gaseous B(NCO)3, name: tris(isocyanato)borane; ωB97X-D3(BJ); vibrational zero-point energy: 1.268 eV
gaseous Co(NH2)2, name: diamidocobalt; ωB97X-D3(BJ); vibrational zero-point energy: 1.351 eV; lowest vibrational frequency in the harmonic approximation: 137 1/cm; highest ν$_{harm}$: 3663 1/cm
gaseous BH3(NHMe2), name: (dimethylamine)trihydridoboron; ωB97X-D3(BJ); vibrational zero-point energy: 3.475 eV
gaseous OsO3F2⁻, doublet, anion of: difluorotrioxoosmium; ωB97X-D3(BJ); vibrational zero-point energy: 0.356 eV; lowest vibrational frequency in the harmonic approximation: 86 1/cm; highest ν$_{harm}$: 1008 1/cm
gaseous InCl2(StBu)⁺, doublet, cation of: (tert-butanethiolato)dichloroindium; ωB97X-D3(BJ); vibrational zero-point energy: 3.428 eV
gaseous FeF(CO)3⁻, triplet, anion of: tricarbonylfluoroiron; ωB97X-D3(BJ); vibrational zero-point energy: 0.679 eV; lowest vibrational frequency in the harmonic approximation: 62 1/cm; highest ν$_{harm}$: 2073 1/cm
gaseous OsO4⁻, doublet, anion of: osmium tetroxide; ωB97X-D3(BJ); vibrational zero-point energy: 0.321 eV; lowest vibrational frequency in the harmonic approximation: 239 1/cm; highest ν$_{harm}$: 999 1/cm
gaseous CrBr3⁻, quintet, anion of: chromium tribromide; ωB97X-D3(BJ); vibrational zero-point energy: 0.061 eV
gaseous SeH(NMe2)⁻, doublet, in loosely held pieces, anion of: (dimethylamido)hydridoselenium; ωB97X-D3(BJ); vibrational zero-point energy: 2.306 eV
gaseous Hthd, name: 2,2,6,6-tetramethyl-3,5-heptanedione (enol); ωB97X-D3(BJ); vibrational zero-point energy: 8.022 eV
gaseous TaEtCl4, name: tetrachloro(ethyl)tantalum; ωB97X-D3(BJ); vibrational zero-point energy: 1.930 eV
gaseous Sn(tBu)(NMe2)2⁺, singlet, cation of: (tert-butyl)bis(dimethylamido)tin; ωB97X-D3(BJ); vibrational zero-point energy: 7.848 eV
gaseous CF3I, name: trifluoroiodomethane; ωB97X-D3(BJ); vibrational zero-point energy: 0.384 eV; lowest vibrational frequency in the harmonic approximation: 271 1/cm; highest ν$_{harm}$: 1207 1/cm
gaseous GeMe3(SiCl3)⁺, doublet, cation of: trimethyl(trichlorosilyl)germane; ωB97X-D3(BJ); vibrational zero-point energy: 3.173 eV
gaseous AlMe3(OH2)⁻, doublet, anion of: aquatrimethylaluminium; ωB97X-D3(BJ) (remark: more diffuse functions might bind the anion more); vibrational zero-point energy: 3.508 eV
gaseous NiCl2(thf)⁻, doublet, anion of: dichloro(tetrahydrofuran)nickel; ωB97X-D3(BJ); vibrational zero-point energy: 3.305 eV
gaseous Mg(NH2)(OtBu), name: amido(tert-butoxo)magnesium; ωB97X-D3(BJ); vibrational zero-point energy: 4.079 eV
gaseous InH(NEtMe)⁺, singlet, cation of: (ethylmethylamido)hydridoindium; ωB97X-D3(BJ); vibrational zero-point energy: 3.194 eV
gaseous Co(allyl)(CO)3, name: (allyl)tricarbonylcobalt; ωB97X-D3(BJ); vibrational zero-point energy: 2.653 eV
gaseous BMeI⁻, singlet, anion of: iodo(methyl)boron; ωB97X-D3(BJ); vibrational zero-point energy: 1.014 eV; lowest vibrational frequency in the harmonic approximation: 118 1/cm; highest ν$_{harm}$: 3084 1/cm
gaseous RuH2(CO)⁺, doublet, rearranged, cation of: carbonyldihydridoruthenium; ωB97X-D3(BJ) (remark: a ground state's spin is unsure); vibrational zero-point energy: 0.641 eV; lowest vibrational frequency in the harmonic approximation: 337 1/cm; highest ν$_{harm}$: 2570 1/cm
gaseous VO(OH)2, name: dihydroxooxovanadium; ωB97X-D3(BJ); vibrational zero-point energy: 0.809 eV; lowest vibrational frequency in the harmonic approximation: 87 1/cm; highest ν$_{harm}$: 3929 1/cm
gaseous C2F5CN⁺, doublet, much stretched, cation of: pentafluoropropionitrile; ωB97X-D3(BJ) (remark: DFT may falsely share the charge between the ion's pieces); vibrational zero-point energy: 0.931 eV
gaseous HfCp, name: (cyclopentadienyl)hafnium; ωB97X-D3(BJ); vibrational zero-point energy: 2.273 eV
gaseous GeMe2(NH2)2, name: diaminodimethylgermane; ωB97X-D3(BJ); vibrational zero-point energy: 3.402 eV
gaseous Ni(CO)2(NH3), name: amminedicarbonylnickel; ωB97X-D3(BJ); vibrational zero-point energy: 1.473 eV
gaseous AlMe2(NHtBu)⁺, doublet, cation of: (tert-butylamido)dimethylaluminium; ωB97X-D3(BJ); vibrational zero-point energy: 5.697 eV
gaseous InMe2F⁺, doublet, cation of: fluorodimethylindium; ωB97X-D3(BJ); vibrational zero-point energy: 1.948 eV
gaseous AsH(NH2)⁻, singlet, anion of: amidohydridoarsenic; ωB97X-D3(BJ); vibrational zero-point energy: 0.873 eV; lowest vibrational frequency in the harmonic approximation: 380 1/cm; highest ν$_{harm}$: 3601 1/cm
gaseous SiHMeCl, name: chlorohydrido(methyl)silicon; ωB97X-D3(BJ); vibrational zero-point energy: 1.261 eV; lowest vibrational frequency in the harmonic approximation: 152 1/cm; highest ν$_{harm}$: 3160 1/cm
gaseous ZnH(OH)⁻, doublet, anion of: hydrido(hydroxo)zinc; ωB97X-D3(BJ) (remark: the ion is at best metastable); vibrational zero-point energy: 0.459 eV
gaseous Mo(cod)(CO), name: carbonyl(1,5-cyclooctadiene)molybdenum; ωB97X-D3(BJ); vibrational zero-point energy: 5.194 eV